DFT results

r2SCAN meta-GGA run on K2SrMn2F8 in R-3m finished: maximum atom-resolved spin moment = 4.540 μ_B
HSE06 hybrid DFT run on SrTi2HfO6 in R32 finished: maximum atom-resolved spin moment = 0.631 μ_B
GGA-PBE run on Ba3V3Tl2 in P63/mmc finished: maximum atom-resolved spin moment = 0.000 μ_B
PBE+U run on Mg17Gd2Tc4 in I-42m finished: maximum atom-resolved spin moment = 6.950 μ_B